DFT results

Zr₅C₂N₃ (100) (C2/m, No. 12), 7.3 Å film by PBEsol => average nearest-neighbor distance 2.173 Å, film thickness measured between the outermost atomic centers 6.432 Å, minimum atomic pair distance r_min 2.103 Å